First-principles data

AgBiO2 (space group P21/m) by vdW-DF3-opt2 -> calculated density 8.10 g/cm3, E_compound − E_competing phases 13 meV atom⁻¹
(010) Hg2ZnS3 surface (space group Imm2) by r2SCAN+rVV10 -> specific surface energy 0.40 J m⁻²
SrMg2Ga2N4 (space group Cm) by hybrid DFT (HSE06) -> calculated E_g (direct) 2.99 eV
ThPtSn (space group F-43m) by AMSET without the carriers' screening of phonons (r2SCAN's bands fitted to HSE06's, with spin-orbit coupling) -> hole mobility at 600 K (AMSET) 168 cm² V⁻¹ s⁻¹, p-type PF_max (AMSET, 600 K) 175.6 μW/(cm K²), thermoelectric power from AMSET for 10¹⁹ holes/cm³ at 600 K 470 μV K⁻¹, p-type zT_max at 600 K for an assumed κ_lat 3.00, AMSET hole mobility along the second-best axis at 600 K 168 cm² V⁻¹ s⁻¹, Fröhlich scattering rate for holes in the pristine material at 600 K 17.0 per ps
La2ZnTiO6 (space group P21/c) by DFT (r2SCAN) -> calculated density 6.54 g/cm3, E_compound − E_competing phases -2 meV atom⁻¹, cohesion energy 6.38 eV atom⁻¹
LaSiBO5 (space group P31), temperature: 300, mass of: Si, mass: 72.6 by Boltzmann equation in the hybrid HSE06, with Si's mass set to 72.6 -> ⟨κ_l⟩ (300 K, BTE, HSE06, one element assigned a different mass) 4.21 W/m·K, phonon thermal conductivity κ_ph in the best heat-conducting direction at 300 K from HSE06 Boltzmann transport, with the mass of one atomic species altered 5.71 W/m·K, smallest principal value of the HSE06 BTE lattice thermal conductivity tensor at 300 K with the mass of one element artificially altered 3.46 W/m·K, HSE06 BTE anisotropy factor of κ_lat (max/min over directions) at T = 300 K with the mass of one atomic species changed 1.65, isotopically pure κ_lat at 300 K (orientational average, phonon BTE, HSE06, mass substitution on one element) 4.24 W/m·K, mean relative phonon linewidth at 300 K (BTE, HSE06, one element's mass changed) 1.47 %
ZnHfN2 (space group P3m1), temperature: 300 by Boltzmann equation in PET-MAD, on a structure that the potential relaxed and DFT didn't -> wave-like tunneling fraction of κ_L at 300 K from the Boltzmann transport equation with a machine learning potential 1.76 %, four-phonon scattering fraction for heat-carrying phonons at 300 K (BTE, MLIP) 7.5 %, cutoff MFP giving half of the total lattice thermal conductivity at 300 K by the BTE with a machine-learned force field 64.3 nm, a-axis lattice thermal conductivity at 300 K (BTE, machine-learned potential) 11.95 W/m·K, κ_ph,b (300 K, MLIP + BTE) 11.95 W/m·K, c-axis κ_lat at 300 K from Boltzmann transport with a machine-learned force field 9.23 W/m·K
(11-23) Zn3Al2Se6 surface (space group R3) by DFT (r2SCAN) -> specific surface energy 0.49 J m⁻²
defect chalcopyrite ZnGa2Te4 (space group I-4) by DFT (r2SCAN) -> static dielectric constant ε_0 11.6
Sc3Ga5O12 (space group Pm) by hybrid DFT (HSE06) -> calculated E_g (direct) 4.87 eV
Cs2RbAu7 (space group Cmmm) by DFT (r2SCAN) -> calculated density 10.13 g/cm3, E_compound − E_competing phases -4 meV atom⁻¹, cohesion energy 2.90 eV atom⁻¹, DOS at the Fermi level 0.24 per eV per atom
huntite-type SmGa3(BO3)4 by hybrid DFT (HSE06) (remark: 4f levels left out) -> calculated energy band gap 6.70 eV
ordered Ge0.25Si0.75O2 (space group P3221) by DFT (r2SCAN) -> a-axis lattice thermal conductivity at 300 K (r2SCAN, phonon BTE) 3.08 W/m·K, r2SCAN lattice thermal conductivity κ_L in the b direction at 300 K from the phonon Boltzmann equation 3.08 W/m·K, κ_L along c at 300 K (r2SCAN-BTE) 6.92 W/m·K, phonon mean free path at 50% cumulative lattice thermal conductivity at 300 K (BTE, r2SCAN) 39.8 nm, isotopically pure average lattice thermal conductivity at 300 K (r2SCAN, BTE) 4.43 W/m·K, four-phonon scattering rate of heat-carrying phonons normalized to their total rate at 300 K (Boltzmann equation, r2SCAN functional) 31.0 %
Mg5RhPb (space group P4/mmm) by DFT (r2SCAN) -> G 32 GPa, elastic modulus 79 GPa
anti-CdI2-type Ta2C by DFT (PBEsol) -> minimum eigenvalue of the electron-phonon resistivity tensor ρ_e-ph at 300 K 12.85 micro-ohm cm, electrical resistivity anisotropy ratio (max/min) 1.23, resistivity due to phonon scattering at 77 K, calculated with Ziman's formula 1.99 micro-ohm cm, temperature coefficient of the phonon-limited resistivity at 300 K 0.404 % per K, Drude transport lifetime τ_tr at T = 300 K 26.2 fs, Drude plasma frequency ω_p from PBEsol 3.56 eV
Pb2PtO6 (space group Pnnm) by hybrid DFT (HSE06) -> calculated E_g (direct) 1.17 eV